Calculations on Ba3MgSn4O12 (Pmm2, No. 25) with HSE06@PBE yield a computed VBM–CBM gap of 2.70 eV. Calculations on NiTi (P4/mmm, No. 123) with PBEsol (remark: doubtful: it includes the strain energy of another functional's geometry) yield an energy relative to the CsCl-type phase of 12.98 meV atom⁻¹.